First-principles data

formula & case & theory & ΔE$_{mix}$ vs. isostructural 2D GeSe and 2D GeS [meV/atom] \\
\hline
Ge$_{4}$Se$_{3}$S & 2D form & DFT (PBEsol) & 4.204 \\